Formula, Case, Method, Remark, Result
amorphous oxide of Ga and Zn in the atomic ratio 5:1, "Ga atom (bonded to 4 O; 2.33 Å from the defect) at interstitial H (charge +1; as a hydroxyl; nearest metals Ga at 2.3 Å, Zn at 2.3 Å, Ga at 2.7 Å, Ga at 3.0 Å and Ga at 3.6 Å)", LAK on r²SCAN geometries, such values missed their lab check; a learned potential made the glass, quadrupole coupling C_Q of ⁷¹Ga 11.8 MHz
amorphous oxide of In and Ga in the atomic ratio 1:5, "Ga atom (bonded to 5 O; 3.92 Å from the defect) at an O vacancy (charge 0; the missing O was bonded to 1 In and 2 Ga; nearest metals In at 1.4 Å, Ga at 1.5 Å, Ga at 2.5 Å, In at 3.4 Å and Ga at 3.6 Å)", r2SCAN, such values missed their lab check; a learned potential made the glass, quadrupole coupling C_Q of ⁷¹Ga 13.7 MHz; field-gradient asymmetry η 0.75
amorphous oxide of In and Ga in the atomic ratio 1:2, "Ga atom (bonded to 5 O and 1 H; to 5 O without the defect; 2.10 Å from the defect) at an O vacancy with two H 3.5 and 4.1 Å away (charge 0; as two H on metals; the missing O was bonded to 1 In and 2 Ga; the metals nearest to the vacant site are Ga at 2.0 Å, In at 2.0 Å, Ga at 2.3 Å, In at 3.0 Å and In at 3.5 Å)", r2SCAN, such values missed their lab check; a learned potential made the glass, quadrupole coupling C_Q of ⁷¹Ga -21.3 MHz; field-gradient asymmetry η 0.69
a-InGaZnO (In:Ga:Zn = 1:4:1), "Ga atom (neighbours O at 1.86, 1.87 and 1.88 Å; H at 1.58 Å; nearest metal Ga at 3.03 Å; 1.58 Å from the defect) at an O vacancy holding one H (charge -1; as H on metal; the missing O was bonded to 1 In and 2 Ga; nearest metals Ga at 1.8 Å, Ga at 2.0 Å, In at 2.5 Å, Zn at 3.3 Å and Ga at 3.4 Å)", r2SCAN, "such values missed their lab check; a learned potential made the glass; it may ionize in a larger cell; metals trap two of the electrons, and in HSE06 such forms are almost never as stable as charge +1", quadrupole coupling C_Q of ⁷¹Ga 21.4 MHz; field-gradient asymmetry η 0.31
amorphous oxide of Ga and Zn in the atomic ratio 2:1, "Ga atom (bonded to 4 O; to 5 O without the defect; 2.80 Å from the defect) at interstitial H (charge -1; as a hydroxyl; nearest metals Ga at 2.4 Å, Zn at 2.7 Å, Ga at 2.8 Å, Ga at 3.0 Å and Ga at 3.0 Å)", r2SCAN, such values missed their lab check; a learned potential made the glass; metals trap two of the electrons, quadrupole coupling C_Q of ⁷¹Ga -18.0 MHz; field-gradient asymmetry η 0.84